Calculated properties

crystal & space group & system & theory & remark & result \\
\hline
anatase TiO2 & I41/amd & N on O's site, net spin 1 μB at charge +6 and 0 μB at charge +5, in a metastable form at charge +5 & HSE & it has rearranged away from the named sites; one charge is never the lowest (negative U); an unsure charge correction; such barriers missed their lab check, and real ones can be far lower & activation barrier for capture of an electron at charge +6, Marcus model 0.00 eV \\
GaN & - & manganese–vacancy defect pair (Mn$_{Ga}$–V$_{N}$), μ$_{tot}$(q = +3) = 4 μB, μ$_{tot}$(q = +2) = 3 μB & HSE & such barriers missed their lab check, and real ones can be far lower & activation barrier for capture of an electron at charge +3, Marcus model 1.29 eV; classical h⁺ capture barrier (CCD curve crossing, q$_{initial}$ = +2) 0.05 eV; Marcus barrier for hole capture in charge state +2 0.05 eV \\
β-Ga$_{2}$O$_{3}$ & C2/m, monoclinic & hafnium–vacancy defect pair (Hf$_{Ga}$–V$_{Ga}$), 4-fold O-coordinated Ga site (mean distance 1.84 Å) and 4-fold O-coordinated Ga site (mean distance 1.84 Å), total magnetic moment 2 μB for q = 0 and 1 μB for q = -1 & HSE & it has rearranged away from the named sites; one charge is never the lowest (negative U); the carrier changes its orbital on the way; such barriers missed their lab check, and real ones can be far lower & activation barrier for capture of an electron at charge 0, Marcus model 0.21 eV \\
α-Al2O3 & R-3c & La on Al's site next to a vacancy of O, net spin 1 μB at charge +3 and 0 μB at charge +2 & HSE & from an extrapolated curve; such barriers missed their lab check, and real ones can be far lower & Marcus barrier for hole capture in charge state +2 0.25 eV \\
monoclinic HfO$_{2}$ & P2$_{1}$/c, monoclinic & calcium–vacancy defect pair (Ca$_{Hf}$–V$_{O}$), O site with 3 Hf ligands, mean bond length 2.08 Å, net spin moment 0 μB when the charge is 0 and 1 μB when it is -1, metastable geometry at charge -1 & HISS & such barriers missed their lab check, and real ones can be far lower & activation barrier for capture of an electron at charge 0, Marcus model 0.00 eV \\
low quartz (SiO$_{2}$) & - & zirconium–vacancy defect pair (Zr$_{Si}$–V$_{Si}$), spin magnetic moments of 0 and 1 μB in charge states -2 and -3, respectively, metastable in charge state -2 & HSE & it has rearranged away from the named sites; the same atoms are lower as another defect; a lower electronic state was found; one charge is never the lowest (negative U); an unsure charge correction; other motions may carry the capture; one vibration describes it poorly; such barriers missed their lab check, and real ones can be far lower & Marcus barrier for hole capture in charge state -3 0.12 eV \\
CdTe & - & substitutional lead on the cadmium site, μ$_{tot}$(q = +1) = 1 μB, μ$_{tot}$(q = 0) = 0 μB & HISS & such barriers missed their lab check, and real ones can be far lower & activation barrier for capture of an electron at charge +1, Marcus model 1.11 eV; classical h⁺ capture barrier (CCD curve crossing, q$_{initial}$ = 0) 0.18 eV; Marcus barrier for hole capture in charge state 0 0.12 eV \\
HfZrO$_{4}$ & Pc, monoclinic & tantalum–hydrogen defect pair (Ta$_{Hf}$–H$_{i}$), spin magnetic moments of 0 and 1 μB in charge states 0 and -1, respectively, metastable in charge state -1 & DD-r2SCAN & such barriers missed their lab check, and real ones can be far lower & activation barrier for capture of an electron at charge 0, Marcus model 0.02 eV \\
Si & - & bismuth–tellurium defect pair (Bi$_{Si}$–Te$_{Si}$), μ$_{tot}$(q = +1) = 0 μB, μ$_{tot}$(q = 0) = 1 μB & r²SCAN & it has rearranged away from the named sites; depends on the cell's size; such barriers missed their lab check, and real ones can be far lower & activation barrier for capture of an electron at charge +1, Marcus model 0.01 eV \\
monoclinic ZrO2 & P21/c & Tc on Zr's site, net spin 2 μB at charge +1 and 3 μB at charge 0 & HISS & such barriers missed their lab check, and real ones can be far lower & activation barrier for capture of an electron at charge +1, Marcus model 0.95 eV \\
rutile SnO2 & P42/mnm & Ag on Sn's site, net spin 0 μB at charge +1 and 1 μB at charge 0 & DD-r2SCAN & a lower electronic state was found; such barriers missed their lab check, and real ones can be far lower & activation barrier for capture of an electron at charge +1, Marcus model 0.93 eV; classical h⁺ capture barrier (CCD curve crossing, q$_{initial}$ = 0) 0.05 eV; Marcus barrier for hole capture in charge state 0 0.03 eV \\
C & Fd$\bar{3}$m, cubic & germanium–magnesium defect pair (Ge$_{C}$–Mg$_{C}$), μ$_{tot}$(q = +1) = 1 μB, μ$_{tot}$(q = 0) = 0 μB & DD-r2SCAN & it has rearranged away from the named sites; such barriers missed their lab check, and real ones can be far lower & Marcus barrier for hole capture in charge state 0 0.25 eV \\